r2SCAN+rVV10 predicts that a shorted capacitor of polar (Pca21) Hf0.5Zr0.5O2 (001) between Ti-ended TiN(111) electrodes (8 cation planes thick, ordered alloy, rock-salt TiN strained to fit the film, abrupt single-domain model, polarization counted from cubic fluorite, with Nb in place of the metal of the electrode's first plane at its top interface, polarized toward the top interface) (remark: the same calculation in HSE06 missed its lab check) has an electron Schottky barrier height with polarization pointing away from the interface of 1.02 eV, a φ$_{Bn}$ at the interface where P points from the film into the electrode of 1.83 eV, a Schottky barrier for holes Φ$_{Bp}$ (P away from the contact) of 3.60 eV and a φ$_{Bp}$ at the interface where P points from the film into the electrode of 2.80 eV.

LDA on r2SCAN+rVV10 geometries predicts that the TiN/Al$_{0.67}$Sc$_{0.33}$N/TiN stack in short circuit ((0001)-oriented wurtzite film, Ti-terminated (111) electrodes) (8 cation planes thick, ordered alloy with zigzag chains of the rarer cation, rock-salt TiN strained to fit the film, abrupt single-domain model, with Hf in place of all the outermost cations at its top interface, polarized toward the top interface) (remark: the same calculation in HSE06 missed its lab check; the electrode is strained by up to 5.6%) has an electron Schottky barrier height with polarization pointing away from the interface of 0.33 eV, a φ$_{Bn}$ at the interface where P points from the film into the electrode of 0.65 eV, a Schottky barrier for holes Φ$_{Bp}$ (P away from the contact) of 2.38 eV and a φ$_{Bp}$ at the interface where P points from the film into the electrode of 2.06 eV.

HSE06 band edges on the r2SCAN+rVV10 line-up gives a shorted capacitor of monoclinic (P21/c) Hf0.5Zr0.5O2 (001) between RuAl(110) electrodes (8 cation planes thick, ordered alloy, clamped to the polar phase's lattice, twofold axis a along the polar phase's long axis, CsCl-type RuAl strained to fit the film, abrupt single-domain model) (remark: this method missed its lab check) a mean electron SBH of the two contacts of 1.67 eV and an average p-type Schottky barrier height of the two interfaces of 3.80 eV.

r2SCAN+rVV10 gives a shorted capacitor of polar (Pca21) HfO2 (001) between Ti-ended TiN(111) electrodes (8 cation planes thick, rock-salt TiN strained to fit the film, abrupt single-domain model, polarization counted from cubic fluorite, with 1/2 O added and 1/2 H added for each outermost cation at its top interface, polarized toward the top interface) (remark: the same calculation in HSE06 missed its lab check) an electron Schottky barrier height with polarization pointing away from the interface of 1.10 eV, a φ$_{Bn}$ at the interface where P points from the film into the electrode of 1.13 eV, a Schottky barrier for holes Φ$_{Bp}$ (P away from the contact) of 3.87 eV and a φ$_{Bp}$ at the interface where P points from the film into the electrode of 3.84 eV.

r2SCAN+rVV10 predicts that a shorted capacitor of tetragonal (P4mm) BaTiO3 (001) between Pt(001) electrodes (17 cation planes thick, ending in BaO, at -3% biaxial strain, fcc Pt strained to fit the film, abrupt single-domain model) (remark: the same calculation in HSE06 missed its lab check) has an electron Schottky barrier height with polarization pointing away from the interface of 0.51 eV, a φ$_{Bn}$ at the interface where P points from the film into the electrode of 0.81 eV, a Schottky barrier for holes Φ$_{Bp}$ (P away from the contact) of 1.81 eV and a φ$_{Bp}$ at the interface where P points from the film into the electrode of 1.50 eV.

HSE06 band edges on the r2SCAN+rVV10 line-up predicts that a shorted capacitor of polar (Pca21) ZrO2 (001) between Zr-ended ZrN(111) electrodes (8 cation planes thick, rock-salt ZrN strained to fit the film, abrupt single-domain model, polarization counted from cubic fluorite) (remark: this method missed its lab check; the electrode is strained by up to 6.2%; a band edge is near the Fermi level in r2SCAN+rVV10, so carriers may spill into the film; electrons in the film probably pin an interface's barrier) has a φ$_{Bn}$ at the interface where P points from the film into the electrode of 0.57 eV.

LDA on r2SCAN+rVV10 geometries gives a shorted MIM capacitor with Ni(001) electrodes and a tetragonal (P42/nmc) ZrO$_2$(100) dielectric (8-cation-layer film on the polar-phase lattice, indexed pseudocubically, 4-fold axis in the plane parallel to the polar phase's long axis, fcc Ni coherently strained to the film, sharp interfaces, monodomain) (remark: the same calculation in HSE06 missed its lab check) a mean electron SBH of the two contacts of 0.85 eV and an average p-type Schottky barrier height of the two interfaces of 3.16 eV.

RPBE on r2SCAN+rVV10 geometries predicts that the TaC(110)/w-AlN(0001)/TaC(110) heterostructure under short-circuit boundary conditions (8 cation layers, mismatch taken up by straining the rock-salt TaC, abrupt interfaces, no domain walls) (remark: the same calculation in HSE06 missed its lab check; an electrode reconstructed) has an electron Schottky barrier height with polarization pointing away from the interface of 2.30 eV, a φ$_{Bn}$ at the interface where P points from the film into the electrode of 2.22 eV, a Schottky barrier for holes Φ$_{Bp}$ (P away from the contact) of 2.04 eV and a φ$_{Bp}$ at the interface where P points from the film into the electrode of 2.12 eV.

RPBE on r2SCAN+rVV10 geometries gives an MFM capacitor at V = 0 (film: Pca21 HfO$_2$ (111), both electrodes: Ru (0001)) (single-domain film of 10 cation planes, atomically sharp contacts to hcp ruthenium strained to match it, polarization with respect to the cubic fluorite phase) (remark: the same calculation in HSE06 missed its lab check) an electron Schottky barrier height with polarization pointing away from the interface of 1.93 eV, a φ$_{Bn}$ at the interface where P points from the film into the electrode of 2.18 eV, a Schottky barrier for holes Φ$_{Bp}$ (P away from the contact) of 2.62 eV and a φ$_{Bp}$ at the interface where P points from the film into the electrode of 2.36 eV.

HSE06 band edges on the r2SCAN+rVV10 line-up predicts that a shorted capacitor of wurtzite Zn0.67Mg0.33O (0001) between Mo(110) electrodes (8 cation planes thick, ordered alloy with zigzag chains of the rarer cation, bcc Mo strained to fit the film, single domain) (remark: this method missed its lab check; the electrode is strained by up to 5.3%; an interface reacted; carriers spilled into the film in r2SCAN+rVV10, so barriers and fields reflect a pinned band edge, not the interface) has an electron Schottky barrier height with polarization pointing away from the interface of -0.25 eV, a φ$_{Bn}$ at the interface where P points from the film into the electrode of 0.38 eV, a Schottky barrier for holes Φ$_{Bp}$ (P away from the contact) of 3.70 eV and a φ$_{Bp}$ at the interface where P points from the film into the electrode of 3.07 eV.

spin-polarized r2SCAN+rVV10 on geometries relaxed without spin gives a zero-bias junction of FE Hf$_{0.5}$Zr$_{0.5}$O$_2$(001) (Pca2_1) with N-terminated HfN(111) on both sides (8 cation layers, ordered alloy, rock-salt HfN strained to match the film, abrupt interfaces, single domain, polarization referenced to cubic fluorite) (remark: the same calculation in HSE06 missed its lab check; the electrode is strained by up to 5.3%; an electrode reconstructed; sensitive to spin) an electron Schottky barrier height with polarization pointing away from the interface of 1.37 eV, a φ$_{Bn}$ at the interface where P points from the film into the electrode of 0.69 eV, a Schottky barrier for holes Φ$_{Bp}$ (P away from the contact) of 3.20 eV and a φ$_{Bp}$ at the interface where P points from the film into the electrode of 3.88 eV.

TASK on r2SCAN+rVV10 geometries predicts that a zero-bias junction of FE ZrO$_2$(001) (Pca2_1) with Ti-terminated TiN(111) on both sides (8 cation planes thick, rock-salt TiN strained to fit the film, abrupt single-domain model, polarization counted from cubic fluorite, with 1 O added for each outermost cation at its top interface, polarized toward the top interface) (remark: the same calculation in HSE06 missed its lab check) has an electron Schottky barrier height with polarization pointing away from the interface of 1.16 eV, a φ$_{Bn}$ at the interface where P points from the film into the electrode of 1.40 eV, a Schottky barrier for holes Φ$_{Bp}$ (P away from the contact) of 4.00 eV and a φ$_{Bp}$ at the interface where P points from the film into the electrode of 3.76 eV.

r2SCAN+rVV10 gives a shorted capacitor of polar (Pca21) Hf0.5Zr0.5O2 (111) between Ru(0001) electrodes (6 cation planes thick, ordered alloy, hcp Ru strained to fit the film, abrupt single-domain model, polarization counted from cubic fluorite, with Mo in place of the metal of the electrode's first plane at its top interface, polarized toward the top interface) (remark: the same calculation in HSE06 missed its lab check) an electron Schottky barrier height with polarization pointing away from the interface of 1.76 eV, a φ$_{Bn}$ at the interface where P points from the film into the electrode of 1.29 eV, a Schottky barrier for holes Φ$_{Bp}$ (P away from the contact) of 2.83 eV and a φ$_{Bp}$ at the interface where P points from the film into the electrode of 3.30 eV.

PBEsol with a finer k-mesh on r2SCAN+rVV10 geometries gives an MFM capacitor at V = 0 (film: Pca21 Hf$_{0.5}$Zr$_{0.5}$O$_2$ (001), both electrodes: W (110)) (8 cation planes thick, ordered alloy, bcc W strained to fit the film, single domain, polarization counted from cubic fluorite, with Ga in place of all the outermost cations and 1/2 O removed for each outermost cation at its top interface, polarized toward the top interface) (remark: the same calculation in HSE06 missed its lab check; an interface reacted) an electron Schottky barrier height with polarization pointing away from the interface of 1.33 eV, a φ$_{Bn}$ at the interface where P points from the film into the electrode of 1.63 eV, a Schottky barrier for holes Φ$_{Bp}$ (P away from the contact) of 2.70 eV and a φ$_{Bp}$ at the interface where P points from the film into the electrode of 2.40 eV.

PBEsol with a finer k-mesh on r2SCAN+rVV10 geometries gives a shorted capacitor of tetragonal (P4mm) PbTiO3 (001) between Pt(001) electrodes (17 cation planes thick, ending in TiO2, fcc Pt strained to fit the film, abrupt single-domain model, with Al in place of all the outermost cations at its top interface, polarized toward the top interface) (remark: the same calculation in HSE06 missed its lab check; carriers spilled into the film in r2SCAN+rVV10, so barriers and fields reflect a pinned band edge, not the interface) an electron Schottky barrier height with polarization pointing away from the interface of 0.64 eV, a φ$_{Bn}$ at the interface where P points from the film into the electrode of -0.08 eV, a Schottky barrier for holes Φ$_{Bp}$ (P away from the contact) of 1.03 eV and a φ$_{Bp}$ at the interface where P points from the film into the electrode of 1.75 eV.

PBEsol with a finer k-mesh on r2SCAN+rVV10 geometries predicts that a (001)-oriented SrNbO$_3$/P4mm-KNbO$_3$/SrNbO$_3$ heterostructure with SrO-terminated electrodes under short-circuit boundary conditions (17 cation planes thick, ending in NbO2, cubic perovskite SrNbO3 strained to fit the film, started as one domain, polarity named as it started) (remark: the same calculation in HSE06 missed its lab check; the film split into two opposed domains, so its polarization and field are only means; sensitive to the k-mesh; carriers spilled into the film in r2SCAN+rVV10, so barriers and fields reflect a pinned band edge, not the interface; rough, as the potential in the film isn't linear) has an electron Schottky barrier height with polarization pointing away from the interface of -0.42 eV, a φ$_{Bn}$ at the interface where P points from the film into the electrode of -0.39 eV, a Schottky barrier for holes Φ$_{Bp}$ (P away from the contact) of 1.95 eV and a φ$_{Bp}$ at the interface where P points from the film into the electrode of 1.91 eV.

HSE06 band edges on the r2SCAN+rVV10 line-up gives a shorted capacitor of wurtzite ZnO (0001) between RhAl(110) electrodes (8 cation planes thick, CsCl-type RhAl strained to fit the film, abrupt single-domain model) (remark: this method missed its lab check; the electrode is strained by up to 6.0%; carriers spilled into the film in r2SCAN+rVV10, so barriers and fields reflect a pinned band edge, not the interface) an electron Schottky barrier height with polarization pointing away from the interface of -0.55 eV, a φ$_{Bn}$ at the interface where P points from the film into the electrode of 0.67 eV, a Schottky barrier for holes Φ$_{Bp}$ (P away from the contact) of 3.10 eV and a φ$_{Bp}$ at the interface where P points from the film into the electrode of 1.87 eV.

RPBE on r2SCAN+rVV10 geometries predicts that an MFM capacitor at V = 0 (film: Pca21 HfO$_2$ (001), both electrodes: W (110)) (8 cation planes thick, bcc W strained to fit the film, abrupt single-domain model, polarization counted from cubic fluorite, with 1/2 H added for each outermost cation at its top interface, polarized away from the top interface) (remark: the same calculation in HSE06 missed its lab check) has an electron Schottky barrier height with polarization pointing away from the interface of 1.87 eV, a φ$_{Bn}$ at the interface where P points from the film into the electrode of 2.17 eV, a Schottky barrier for holes Φ$_{Bp}$ (P away from the contact) of 2.71 eV and a φ$_{Bp}$ at the interface where P points from the film into the electrode of 2.41 eV.

RPBE on r2SCAN+rVV10 geometries gives an MFM capacitor at V = 0 (film: Pca21 ZrO$_2$ (001), both electrodes: Ti (0001)) (single-domain film of 8 cation planes, atomically sharp contacts to hcp titanium strained to match it, polarization with respect to the cubic fluorite phase) (remark: the same calculation in HSE06 missed its lab check; the film became distorted at an interface) an electron Schottky barrier height with polarization pointing away from the interface of 0.68 eV and a φ$_{Bn}$ at the interface where P points from the film into the electrode of 0.37 eV.

HSE06 band edges on the r2SCAN+rVV10 line-up gives a shorted capacitor of tetragonal (P4mm) PbZr0.5Ti0.5O3 (001) between Rh(001) electrodes (16 cation planes thick, ending in (Zr,Ti)O2 below and PbO above, ordered alloy, fcc Rh strained to fit the film, single domain, polarized away from the top interface) (remark: this method missed its lab check; the electrode is strained by up to 6.0%; an interface reacted) an electron Schottky barrier height with polarization pointing away from the interface of 1.45 eV, a φ$_{Bn}$ at the interface where P points from the film into the electrode of 1.04 eV, a Schottky barrier for holes Φ$_{Bp}$ (P away from the contact) of 2.08 eV and a φ$_{Bp}$ at the interface where P points from the film into the electrode of 2.49 eV.

RPBE on r2SCAN+rVV10 geometries predicts that a shorted capacitor of polar (Pca21) Hf0.5Zr0.5O2 (001) on Ti-ended TiN(111) and under Ta(110) (8 cation planes thick, ordered alloy, rock-salt TiN and bcc Ta strained to fit the film, abrupt single-domain model, polarization counted from cubic fluorite, polarized away from the top interface) (remark: the same calculation in HSE06 missed its lab check; the film became distorted at an interface) has an electron Schottky barrier height with polarization pointing away from the interface of 0.92 eV, a φ$_{Bn}$ at the interface where P points from the film into the electrode of 0.33 eV, a Schottky barrier for holes Φ$_{Bp}$ (P away from the contact) of 3.20 eV and a φ$_{Bp}$ at the interface where P points from the film into the electrode of 3.79 eV.

LDA on r2SCAN+rVV10 geometries gives a parallel-plate capacitor of wurtzite-type AlN(0001) with both Al(111) plates grounded (12 cation layers thick, fcc Al strained to match the film, abrupt interfaces, single domain) (remark: the same calculation in HSE06 missed its lab check; an electrode reconstructed) an electron Schottky barrier height with polarization pointing away from the interface of 1.88 eV, a φ$_{Bn}$ at the interface where P points from the film into the electrode of 1.97 eV, a Schottky barrier for holes Φ$_{Bp}$ (P away from the contact) of 2.44 eV and a φ$_{Bp}$ at the interface where P points from the film into the electrode of 2.36 eV.

spin-polarized r2SCAN+rVV10 on geometries relaxed without spin gives a shorted capacitor of tetragonal (P4mm) PbTiO$_3$ (001) on SrO-ended SrRuO$_3$(001) and under SrO-ended SrVO$_3$(001) (17 cation planes thick, ending in TiO2, cubic perovskite SrRuO3 and cubic perovskite SrVO3 strained to fit the film, abrupt single-domain model, polarized away from the top interface, reached by spontaneous reversal from the opposite polarity) (remark: the same calculation in HSE06 missed its lab check; carriers spilled into the film in r2SCAN+rVV10, so barriers and fields reflect a pinned band edge, not the interface) an electron Schottky barrier height with polarization pointing away from the interface of 1.07 eV, a φ$_{Bn}$ at the interface where P points from the film into the electrode of -0.27 eV, a Schottky barrier for holes Φ$_{Bp}$ (P away from the contact) of 0.89 eV and a φ$_{Bp}$ at the interface where P points from the film into the electrode of 2.23 eV.

spin-polarized r2SCAN+rVV10 on geometries relaxed without spin gives a tetragonal P4mm PbZr$_{0.5}$Ti$_{0.5}$O$_3$(001) ferroelectric capacitor with V(001) electrodes under short-circuit boundary conditions (17 cation planes thick, ending in (Zr,Ti)O2, ordered alloy, bcc V strained to fit the film, abrupt single-domain model) (remark: the same calculation in HSE06 missed its lab check; the electrode is strained by up to 5.3%; carriers spilled into the film in r2SCAN+rVV10, so barriers and fields reflect a pinned band edge, not the interface; electrons in the film probably pin an interface's barrier) an electron Schottky barrier height with polarization pointing away from the interface of 0.10 eV, a φ$_{Bn}$ at the interface where P points from the film into the electrode of -0.17 eV, a Schottky barrier for holes Φ$_{Bp}$ (P away from the contact) of 2.70 eV and a φ$_{Bp}$ at the interface where P points from the film into the electrode of 2.96 eV.